{"compound": "single Ca atom on freestanding 1H-MoTe2 monolayer with an Te divacancy formed by removing the top and bottom Te atoms of one column", "system": "as adsorbed", "method": "r²SCAN+rVV10", "Bader charge of Ca [e]": 1.43, "μ_Ca (Hirshfeld) [Bohr magnetons]": 0.00, "net magnetic moment (spin) [Bohr magnetons]": 0.0, "d_min(Ca–Mo) [angstrom]": 3.10, "d_min(Ca–Te) [angstrom]": 3.30}
{"compound": "HfC", "space_group": "Fm-3m", "system": "vacancy-mediated migration of Ca, replacing hafnium, with a hafnium-site vacancy as its partner", "method": "r²SCAN", "Bader charge of Ca in the lowest-energy configuration [e]": 1.33, "m_Ca, lowest-energy state [Bohr magnetons]": 0.09, "ground-state relaxation volume [Å^3]": 7.5, "shortest Ca-C distance in the lowest-energy state [angstrom]": 2.42}
{"compound": "Ti2AlN", "space_group": "P63/mmc", "system": "Ca migration by the vacancy mechanism, on Al's site, paired with a vacancy of Al", "method": "r²SCAN", "Bader charge of Ca in the lowest-energy configuration [e]": 1.03, "m_Ca, lowest-energy state [Bohr magnetons]": 0, "ground-state relaxation volume [Å^3]": 10.7, "shortest Ca-Ti distance in the lowest-energy state [angstrom]": 2.65, "shortest Ca-Al distance in the lowest-energy state [angstrom]": 2.90}
{"compound": "Pd2Si", "space_group": "P-62m", "system": "Ca on Si's site, the lowest of the inequivalent sites", "method": "r²SCAN", "Bader charge on Ca [e]": 1.30, "μ(Ca) [Bohr magnetons]": 0, "relaxation volume [Å^3]": 15.3, "d_min(Ca-Pd) [angstrom]": 2.66, "d_min(Ca-Si) [angstrom]": 3.33}
{"compound": "monoclinic ZrO2", "space_group": "P2_1/c", "system": "Ca-Ti pair (Ca_Zr–Ti_Zr), charge -2, atom: Ca with 7 O at 2.22 to 2.43 Å, part of the defect", "method": "r²SCAN", "ground-state partial charge on calcium from Bader analysis [e]": 1.57}
{"compound": "Mo3Si", "space_group": "Pm-3n", "system": "vacancy-mediated migration of Ca, replacing molybdenum, with a molybdenum-site vacancy as its partner", "method": "r²SCAN", "Bader charge of Ca in the lowest-energy configuration [e]": 1.22, "m_Ca, lowest-energy state [Bohr magnetons]": 0, "ground-state relaxation volume [Å^3]": 1.9, "shortest Ca-Si distance in the lowest-energy state [angstrom]": 2.68, "shortest Ca-Mo distance in the lowest-energy state [angstrom]": 2.92}